Calculated properties

When a Zn atom (bonded to 4 O; 3.11 Å from the defect) at an O vacancy holding two H (charge +2; as one H on metal and a hydroxyl; the missing O was bonded to 1 In, 1 Ga and 1 Zn; nearest metals Ga at 1.6 Å, Zn at 2.0 Å, Zn at 3.0 Å, In at 3.0 Å and In at 3.6 Å) in amorphous InGaZnO4 of low density (5.24 g/cm³) is calculated with DFT (r2SCAN) (remark: such values missed their lab check; a learned potential made the glass), the electric quadrupole interaction constant C_Q(⁶⁷Zn) is 31.6 MHz and the electric field gradient asymmetry parameter is 0.69.